RaNaSF in P4/nmm, #129 | MS-PBEl | cell volume per atom 24.6 Å³/atom
CaCd3ZnTe5 in R3m, #160 | PET-OMat-S (machine-learned potential) | lowest optical phonon frequency at Γ (imaginary shown as negative) 10.96 cm^-1